DFT results

ordered Ti0.8Zr0.2 (I4/m, No. 87) by SevenNet-l3i5 (machine-learned potential) (remark: doubtful: it relaxed to a cell whose proportions differ from the given one's by over 8%) -> elastic tensor component C11 117.9 GPa, elastic tensor component C12 112.1 GPa, elastic tensor component C13 109.4 GPa, elastic tensor component C33 138.3 GPa, elastic tensor component C44 22.84 GPa
OSbSe (I4/mmm, No. 139) by DFT (LDA) -> elastic tensor component C11 140.9 GPa, elastic tensor component C12 86.17 GPa, elastic tensor component C13 52.59 GPa, elastic tensor component C33 116.6 GPa, elastic tensor component C44 -8.21 GPa
ScAg2Ga2 intermetallic (I4/mmm, No. 139) by DFT-PBEsol (remark: doubtful: the cell is unstable against strain in DFT) -> elastic tensor component C11 60.42 GPa, elastic tensor component C12 140.2 GPa, elastic tensor component C13 86.86 GPa, elastic tensor component C33 136.9 GPa, elastic tensor component C44 26.98 GPa
CaBeSe2 (I-42d) by DFT-PBEsol (remark: doubtful: the cell is unstable against strain in DFT) -> elastic tensor component C11 125.3 GPa, elastic tensor component C12 51.43 GPa, elastic tensor component C13 37.00 GPa, elastic tensor component C33 39.55 GPa, elastic tensor component C44 21.17 GPa
hafnium diphosphide (HfP2) (P6/mmm, No. 191) by DFT-PBEsol (remark: doubtful: the cell is unstable against strain in DFT) -> elastic tensor component C11 128.7 GPa, elastic tensor component C12 174.3 GPa, elastic tensor component C13 99.35 GPa, elastic tensor component C33 186.9 GPa, elastic tensor component C44 11.46 GPa
Cs2K2OCl2 (I4/mmm) by vdW-DF-C09 -> elastic tensor component C11 51.20 GPa, elastic tensor component C12 11.64 GPa, elastic tensor component C13 8.72 GPa, elastic tensor component C33 43.21 GPa, elastic tensor component C44 -1.82 GPa
sodium indium sulfide (NaInS2) (P3m1, No. 156) by DFT-PBEsol -> elastic tensor component C11 85.35 GPa, elastic tensor component C12 36.00 GPa, elastic tensor component C13 25.64 GPa, elastic tensor component C33 93.20 GPa, elastic tensor component C44 -2.83 GPa
scheelite LuNbO4 (I41/a) by DFT-PBEsol (remark: doubtful: the cell is unstable against strain in DFT) -> elastic tensor component C11 281.5 GPa, elastic tensor component C12 133.0 GPa, elastic tensor component C13 73.08 GPa, elastic tensor component C33 227.3 GPa, elastic tensor component C44 33.44 GPa
lanthanum indium nitride (LaInN) (P4/nmm, No. 129) by DFT-PBEsol -> elastic tensor component C11 37.19 GPa, elastic tensor component C12 46.47 GPa, elastic tensor component C13 16.44 GPa, elastic tensor component C33 25.08 GPa, elastic tensor component C44 2.89 GPa, intraband plasma frequency ωp (isotropic average) 4.072 eV
ScZrSn intermetallic (I4mm, No. 107) by DFT-PBEsol (remark: doubtful: the cell is unstable against strain in DFT) -> elastic tensor component C11 88.81 GPa, elastic tensor component C12 118.5 GPa, elastic tensor component C13 74.33 GPa, elastic tensor component C33 111.1 GPa, elastic tensor component C44 58.16 GPa
Ca3Ta2O8 (R-3m) by MACE-MPA-0 (machine-learned potential) (remark: doubtful: the cell is unstable against strain in DFT) -> elastic tensor component C11 119.4 GPa, elastic tensor component C12 67.64 GPa, elastic tensor component C13 70.74 GPa, elastic tensor component C33 221.5 GPa, elastic tensor component C44 -57.23 GPa
manganese aluminum telluride (MnAlTe) (F-43m, No. 216) by MACE-MPA-0 (machine-learned potential) (remark: not the ground state) -> elastic tensor component C11 11.12 GPa, elastic tensor component C12 36.34 GPa, elastic tensor component C44 -248.1 GPa